Computed values

Formula	Symmetry	Functional	E_onset (direct absorption, α = 1/μm) [eV]	Calculated absorption edge offset above E_g [eV]	E_onset (direct absorption, α = 10/μm) [eV]	α at 589 nm (direct transitions only) [per μm]	Ideal PCE at 0.5 μm absorber thickness (direct transitions only) [%]
tetragonal CsF4I	#140	r2SCAN shifted to the HSE06 gap	5.05	0.39	6.62	0.00	0.0